Co4Pd3Mn2 (C2/m, No. 12); DFT (PBEsol); volume per atom 12.6 Å^3/atom
Mg2Sn2GeO8 (C2/m), (100) surface, 5.0 Å film; DFT-LDA; calculated smallest direct gap 2.894 eV
WMo8Pt3 (P2/m, No. 10), neutral Mo-site vacancy (site 1 of 5), 24-atom supercell, referenced to the pure elements; PET-OMAD-S (machine-learned potential); formation energy 2.52 eV
Ni2InGa2 (P-3m1, No. 164), (0001) facet, thickness t = 9.7 Å; MACE-MPA-0 (machine-learned potential); surface energy 1.25 J/m2
BaGa (P63/mmc), (11-20) surface, 16.8 Å film; HSE06 hybrid DFT; calculated band gap 0.00 eV
Au3InSnBi (R3, No. 146), neutral antisite In on the Bi sublattice, cell size N_atoms = 24; HSE06 hybrid DFT; near-Fermi-level density of states (DOS, window half-width ≈ 0.4 eV) 0.366 states/eV per atom
CdSe (Pmmn, No. 59), (100) facet, thickness t = 4.3 Å; HSE06 hybrid DFT; calculated band gap 2.80 eV; vs measured: bulk CdSe (P63mc): band gap 1.8 eV (295 K)
Ti2NbGe6 (C222, No. 21), (001) facet, thickness t = 6.7 Å; DFT (PBEsol); calculated band gap 0.00 eV